First-principles data

| Crystal | Symmetry | Theory | ΔE_mix vs. Im-3m W and Im-3m Fe [meV per atom] |
|---|---|---|---|
| FeW | #221 | MACE-MPA-0 (machine-learned potential) | 196.8 |